{"formula": "AlScYN₃", "sg": "Imm2", "xc": "DFT (r2SCAN)", "maximum first-shell Y–neighbour separation r_max [Å]": 2.380}
{"formula": "Al₄GaYN₆", "sg": "Cm", "case": "-0.5% biaxial strain in the (001) plane", "xc": "DFT (PBE)", "maximum first-shell Y–neighbour separation r_max [Å]": 2.303, "lattice strain Δd/d_0 of the (001) planes [%]": 0.356}
{"formula": "Al₃YO₆", "sg": "C2/m", "case": "-3.6% biaxial strain in the (001) plane", "xc": "DFT (r2SCAN)", "maximum first-shell Y–neighbour separation r_max [Å]": 2.341, "lattice strain Δd/d_0 of the (001) planes [%]": 2.572}
{"formula": "Sc₃Y₂N₅", "sg": "C2/m", "case": "+3% uniaxial strain along [100]", "xc": "DFT (PBEsol)", "maximum first-shell Y–neighbour separation r_max [Å]": 2.416, "average Poisson strain [%]": -0.534}
{"formula": "LuYLa₂O₆", "sg": "Pm", "case": "-3.6% uniaxial strain along [010]", "xc": "DFT (PBE)", "maximum first-shell Y–neighbour separation r_max [Å]": 2.867, "average Poisson strain [%]": 1.752}
{"formula": "YSc2Al3N6", "sg": "C2/m", "case": "+2% biaxial strain in the (001) plane", "xc": "DFT (PBEsol)", "maximum first-shell Y–neighbour separation r_max [Å]": 2.318, "lattice strain Δd/d_0 of the (001) planes [%]": -0.830}
{"formula": "Sc₂YN₃", "sg": "Immm", "case": "at 6 GPa", "xc": "DFT (PBE)", "maximum first-shell Y–neighbour separation r_max [Å]": 2.364, "ΔV/V [%]": -3.064}
{"formula": "Ta₂LuYO₈", "sg": "C2", "case": "+1.2% biaxial strain in the (001) plane", "xc": "DFT (r2SCAN)", "maximum first-shell Y–neighbour separation r_max [Å]": 2.464, "lattice strain Δd/d_0 of the (001) planes [%]": -1.024}
{"formula": "NbTaY₂O₈", "sg": "C222", "case": "+1.2% uniaxial strain along [001]", "xc": "DFT (PBE)", "maximum first-shell Y–neighbour separation r_max [Å]": 2.168, "average Poisson strain [%]": -0.500}
{"formula": "La2YAl3O9", "sg": "Cmmm", "case": "at 6 GPa", "xc": "DFT (PBEsol)", "maximum first-shell Y–neighbour separation r_max [Å]": 2.623, "ΔV/V [%]": -2.652}
{"formula": "Sc₄Y₃N₇", "sg": "Cm", "case": "-1% biaxial strain in the (001) plane", "xc": "DFT (r2SCAN)", "maximum first-shell Y–neighbour separation r_max [Å]": 2.427, "lattice strain Δd/d_0 of the (001) planes [%]": 0.475}
{"formula": "Y₃GeN₃O₂", "sg": "Fmm2", "case": "+0.75% biaxial strain in the (001) plane", "xc": "DFT (r2SCAN)", "maximum first-shell Y–neighbour separation r_max [Å]": 2.795, "lattice strain Δd/d_0 of the (001) planes [%]": -0.466}
{"formula": "Sn₂YKO₆", "sg": "Amm2", "xc": "DFT (r2SCAN)", "maximum first-shell Y–neighbour separation r_max [Å]": 2.422}
{"formula": "YTaO4", "sg": "P21", "case": "+0.8% biaxial strain in the (001) plane", "xc": "DFT (PBEsol)", "maximum first-shell Y–neighbour separation r_max [Å]": 2.458, "lattice strain Δd/d_0 of the (001) planes [%]": -0.740}
{"formula": "orthorhombic Cu₃Ba₂YO₇", "case": "-3% biaxial strain in the (010) plane", "xc": "DFT (PBEsol)", "maximum first-shell Y–neighbour separation r_max [Å]": 2.389, "lattice strain Δd/d_0 of the (010) planes [%]": 2.633}
{"formula": "Ga₂Sc₂YN₅", "sg": "Imm2", "case": "+0.8% uniaxial strain along [001]", "xc": "DFT (r2SCAN)", "maximum first-shell Y–neighbour separation r_max [Å]": 2.419, "average Poisson strain [%]": -0.178}